aqueous conversion of [Cu(C2O4)(H2O)4] (octahedral, doublet, ligand bound by 2 carboxyl O) to [Cu(C2O4)(H2O)2] (square planar, doublet, ligand bound by 2 carboxyl O), balanced by liquid water; ligand, in any protonation state: oxalate by PBE0-D3(BJ)/SMD//B3LYP-D4 with no outer waters (remark: not checked against measurements) → Gibbs energy change under standard-state conditions at 25 °C -1.2 kJ mol⁻¹
the aqueous reaction Si(OH)3(CH2CH3) + H2O → CH3(CH3) + Si(OH)4, undissociated molecules at 1 mol/L in pure water, no explicit solvent by DLPNO-CCSD(T)/CBS//B3LYP-D4 plus ωB97M-V/SMD solvation (remark: checked against only a few measurements) → free-energy change ΔG from reactants to products at 25 °C -107.7 kJ mol⁻¹
gas-phase dissociation TiMeCl⁺ → TiMe⁺ + Cl by ωB97M-V//ωB97X-D3(BJ) (remark: not checked against measurements) → dissociation energy at 0 K 3.88 eV
C1 Si1 in F4̄3m, slip by 1/2[11̄0] on the (111) plane, shuffle-type slip, both in-plane axes shortened by 2% by HSE06 on r2SCAN geometries (remark: not checked against measurements) → unstable stacking energy, atoms relaxed laterally as well as along the fault normal 3705 mJ/m²
beta-Ga2O3 in C2/m, Mg migration by the vacancy mechanism, path: the lowest for long-range travel along one line, on Ga's site, paired with a vacancy of Ga, charge -4 by DFT (PBEsol) (remark: the pair may not be bound; not checked against measurements) → migration barrier E_m 1.91 eV
a free-standing (001) film of 6 cation layers cut from polar orthorhombic (Pca21) Hf0.5Zr0.5O2, polar axis c, Hf and Zr in alternate planes, at +1.5% biaxial strain, bare, faces named by its polarization as cut by PBEsol on r2SCAN+rVV10 geometries (remark: not checked against measurements; the film left that phase as it relaxed, and what it became depends on the search) → surface excess energy per unit area, averaged over both sides and referenced to the equally strained crystal 1.441 J m⁻², relative energy (unstrained monoclinic P21/c bulk taken as zero) 487.9 meV per cation, electron potential energy in vacuum outside the positive polar surface minus that outside the negative one 0.00 eV
clean (0001) facet of Ru, reaction iPrOH → C3H7O* + H* (by C-H scission; iPrOH = isopropanol), 1.01 nm² slab cell, gas phase at 10 Pa by transition-state theory on optB88-vdW//r2SCAN+rVV10 (remark: r2SCAN+rVV10 missed its lab check on sticking probabilities) → E_a(from adsorbed state, 250 °C) in the Arrhenius rate law 0.61 eV, log10 of the first-order rate constant for reaction of the adsorbed species, in s⁻¹, at 250 °C 6.2, log10 of the rate constant of the reverse reaction in s⁻¹ at 250 °C 5.5, log10 of the fraction of impinging molecules that react at 250 °C -2.1
amorphous In-Ga-O with In:Ga = 2:1, O atom (bonded to 2 In and 2 Ga at 1.90 to 2.33 Å), quenched structure 2, no defects by HSE06 on r2SCAN geometries (remark: such values missed their lab check; a learned potential made the glass) → ¹⁷O quadrupolar coupling constant C_Q 2.37 MHz
rocksalt NiH, cell and coordinates from the r²SCAN meta-GGA by HSE06 + Boltzmann transport with a constant mean free path (remark: the same calculation in r2SCAN missed its lab check) → ordinary Hall effect (OHE) coefficient at 295 K (weak field, negative for electrons) -0.214 ×10⁻¹⁰ m³/C
dipolar dissociation (DD) channel e⁻ + GeBr₃I → Br⁻ + [GeBr₂I]⁺ + e⁻ (gas phase) by PBE0-D3(BJ)//ωB97X-D3(BJ) (remark: not checked against measurements) → thermochemical threshold E_th(0 K) 7.66 eV
wurtzite ZnO in P6₃mc, nickel substitutional on zinc (NiZn), charge +1, spin 3/2, about C3v symmetry, nucleus: Zn with 4 O at 1.95 to 2.04 Å, 3.22 Å from the atom with the most spin, mean of 3 alike by PBEsol on HSE06 geometries (remark: the isotropic part lacks core polarization) → a_iso(⁶⁷Zn) -0.80 MHz, axial component (A∥ − A_iso)/2 of the ⁶⁷Zn hyperfine tensor 0.33 MHz
amorphous In-Ga oxide (In:Ga = 1:1), In atom (bonded to 4 O; 3.10 Å from the defect) at an O vacancy holding two H (charge 0; as two H on metals; the missing O was bonded to 2 In and 1 Ga; nearest metals Ga at 1.9 Å, In at 2.1 Å, In at 2.2 Å, Ga at 3.6 Å and In at 3.7 Å) by LAK on r2SCAN geometries (remark: such values missed their lab check, which had only other elements; a learned potential made the glass) → indium-115 quadrupolar coupling C_Q -332 MHz
an isolated pair of neutral F and Cs atoms, lowest electronic state found, head-on collision, by centre-of-mass energy by scalar-relativistic LDA (remark: not checked against measurements) → r_min at 1000 eV 0.4916 Å, r_min at 3000 eV 0.3247 Å
second transition state in the aqueous cleavage of the Ge-O bond of Ge(OH)3-OSiH3 (a cluster model of SiGe's oxide) by HO2⁻ (keeping its O-O bond), 3 further explicit waters, etchant at 1 mol/L, associative path; at this point: Ge-O breaks by ωB97M-V/SMD//B3LYP-D4 → WBI(Ge–O_leaving) 0.14, IAO-derived charge of the germanium center 1.73 e, intrinsic atomic orbital (IAO) charge of the departing oxygen -1.02 e
gas-phase dissociative ionization e⁻ + BF3(SMe2) → BF2(SMe2) + F⁺ + 2 e⁻ by ωB97M-V//ωB97X-D3(BJ) (remark: not checked against measurements) → thermochemical threshold E_th(0 K) 24.71 eV
amorphous In-Ga oxide (In:Ga = 1:5), Ga atom (neighbours O at 1.92, 1.98, 1.99 and 2.02 Å; H at 1.61 Å; nearest metal Ga at 2.90 Å; 1.61 Å from the defect) at an O vacancy holding one H (charge -1; as H on metal; the missing O was bonded to 3 Ga; nearest metals Ga at 1.9 Å, Ga at 2.0 Å, Ga at 2.6 Å, Ga at 3.2 Å and Ga at 3.4 Å) by HSE06 ΔSCF on r2SCAN geometries (remark: not checked against measurements; a learned potential made the glass; metals trap two of the electrons, and in HSE06 such forms are almost never as stable as charge +1; without the cell's charged background, about 0.2 eV higher per unit of positive charge) → Ga 2p core-level binding energy shift relative to the Ga average in the defect-free film -0.29 eV
gas-phase reaction Ir(Me-amd)(chd) → Ir(Me-amd) + chd, Me-amd: N,N'-dimethylacetamidinato, chd: 1,3-cyclohexadiene by a collision-limit estimate on ωB97M-V//PBE0-D3(BJ) (remark: not checked against measurements) → log10 of the upper limit to the high-pressure-limit rate constant (s⁻¹) at 200 °C -23.6, log10 of the upper limit to the high-pressure-limit rate constant (s⁻¹) at 300 °C -15.9, log10 of the upper limit to the high-pressure-limit rate constant (s⁻¹) at 400 °C -10.4
Ru(CO)₂(PF₃) → Ru(CO)₂ + PF₃ (gas phase) by r2SCAN-D4//ωB97X-D3(BJ) (remark: not checked against measurements) → energy required to break the bond at T = 0 K 1.74 eV
amorphous Al2O3 with 7.2 F per nm², reaction Al* + 3 F* + SiI4(g) → Al vacancy + AlF2I(g) + SiFI3(g) at a top Al atom (originally bonded to 2 O and 2 F), 1.11 nm² cell by ωB97M-V//r2SCAN+rVV10 (remark: r2SCAN+rVV10 missed its lab check on which materials etch; one patch of a glass that a learned potential made; the surface is metastable, as it has a lower form) → net reaction energy per atom removed 2.90 eV
single O vacancy in the near-interface region of an amorphous Al₂O₃/(2̄01)-oriented β-Ga₂O₃ structure, 3.1 Å into the β-Ga2O3 from interface 2, at a site bonded to 3 Ga by HISS (remark: one site in one model; shallow levels aren't counted) → stable charge with the Fermi level at the VBM of β-Ga2O3 2 e, stable charge with the Fermi level at the CBM of β-Ga2O3 0.00 e
the gas-phase dissociative ionization e⁻ + SiH2ClI → SiHClI⁺ + H + 2 e⁻ by PBE0-D3(BJ)//ωB97X-D3(BJ) (remark: not checked against measurements) → thermochemical threshold E_th(0 K) 11.22 eV
gas-phase reaction cyclo[CH(SiI3)CHCHCHCH] → cyclo[CHCHCHCHCHI] + SiI2 by r2SCAN+rVV10//PBE0-D3(BJ) (remark: not checked against measurements) → molar enthalpy of reaction at 298 K 285.4 kJ mol⁻¹
the reaction CHCC* → CH* + C2* on Ni-terminated δ-Ni2Si(100) (axes b < a < c) by rev-vdW-DF2 (remark: this method missed its lab check) → activation barrier relative to the adsorbed reactant 1.44 eV
NH2 adsorbed on bare monoclinic ZrO2(-111), coverage 0.75 per nm², intact by r2SCAN+rVV10 → shortest bond from adsorbate N to surface Zr 2.31 Å, closest H···O hydrogen-bonding contact, adsorbate N-H as donor 2.16 Å, largest adsorption-induced change in N-H bond length -0.008 Å